Computed values

| crystal | case | functional | remark | abs(E_vac(top face) − E_vac(bottom face)) [eV] |
|---|---|---|---|---|
| free-standing (010) slab of polar orthorhombic (Pca21) HfO₂ with 6 cation layers | top and bottom surfaces each with 2 NH replacing oxygen per 26 Å² cell, polar direction c | r²SCAN on r²SCAN+rVV10 geometries | not checked against measurements; sensitive to the arrangement of H | 0.01 |